Calculated properties

Crystal	Symmetry	System	Method	Remark	Result
MgNiAu₆	#123	-	r²SCAN	-	density of states within about 0.4 eV of the Fermi energy 0.441 states/eV per atom
Ti6SnSb2	-	(10-10) film, about 12 Å thick (on the ordered crystal's own axes)	r²SCAN	-	E_vac − EF 3.9 eV
La₂Pt₄CuSi₃	#21	Ru substituting for Pt (RuPt) (site 1 of 3), 1 out of 12	PBEsol	-	density of states within about 0.4 eV of the Fermi energy 0.517 states/eV per atom
CaYAgIn	#216	neutral vacant Ag site (VAg), supercell size: 32 atoms, reference: pure elements	PBEsol	-	defect formation enthalpy ΔHf 1.2 eV
In₃Te₂(112̄0) surface	#166	d_slab = 6.5 Å	r²SCAN	doubtful: it includes the strain energy of another functional's geometry	surface energy per unit area 0.3 J m⁻²
KScIn2Br6	R3	-	HSE06	-	calculated widest band gap in the vicinity of the Fermi level 3.590 eV; calculated E_gap (HOMO-LUMO) 3.590 eV
Ta₄Co₃IrGe₄	#160	-	PBEsol	-	enthalpy of mixing ΔH_mix from the P4̄3m end members TaCoGe and TaIrGe 14.60 meV per atom
Ti2V2CN3	R-3m	(11-20) surface, 7.4 Å film	PBEsol	-	E_vac − EF 3.7 eV
Y₂Sb	#129	-	GAM	doubtful: it includes the strain energy of another functional's geometry	formation energy -0.5 eV/atom
CuSn2	Pnma	(001) surface, 11.7 Å film	SG4	-	E_vac − EF 4.3 eV
alpha-TeO₂	-	Ca substituting for Te (CaTe), 1 out of 8	MS2	doubtful: it includes the strain energy of another functional's geometry	energy of substitution -3.6 eV
MgZn₅S₃Se₃	#8	Al substituting for Zn (AlZn) (site 4 of 5), 1 out of 15	HSE06	doubtful: it includes the strain energy of another functional's geometry	energy of substitution 1.6 eV
CaPd₂Au₄	#139	-	HSE12s	-	density of states within about 0.4 eV of the Fermi energy 0.245 states/eV per atom
CaMg₆Y	#123	Li substituting for Mg (LiMg) (site 1 of 2), 1 out of 24	HSE06	doubtful: it includes the strain energy of another functional's geometry	energy of substitution 0.2 eV
Co₂Sb₃(112̄0) surface	#167	d_slab = 9.6 Å	HISS	-	calculated bandgap 0.0 eV
MoRh₂Cu	#139	-	PBEsol	-	lowest zone-center optical phonon frequency (negative if imaginary) 164.0 cm-1
Cu₄Zn₃	#148	Cd substituting for Zn (CdZn), 1 out of 12	r²SCAN	-	energy of substitution 0.5 eV
AlB₂	#191	Cu substituting for Al (CuAl), 1 out of 8	PBEsol	-	density of states within about 0.4 eV of the Fermi energy 0.126 states/eV per atom
ScMnRh2	Fm-3m	-	SevenNet-l3i5 (machine-learned potential)	-	lowest zone-center optical phonon frequency (negative if imaginary) 106.5 cm-1
ZnCN₂(110) surface	#122	d_slab = 9.3 Å	HISS	-	electron affinity 2.2 eV
La₃RhAl₃Sn₂(101̄0) surface	#189	d_slab = 12.9 Å	r²SCAN+SOC	-	density of states within about 0.2 eV of the Fermi energy 0.543 states/eV per atom
Mg₃Y₂Cu	#166	-	SG4	-	density of states within about 0.4 eV of the Fermi energy 0.947 states/eV per atom
BaReF₆(112̄0) surface	#166	d_slab = 11.2 Å	PBEsol	-	surface energy per unit area 0.2 J m⁻²
NiTi(001) surface	#62	d_slab = 10.1 Å	HSEsol	doubtful: it includes the strain energy of another functional's geometry	surface energy per unit area 2.4 J m⁻²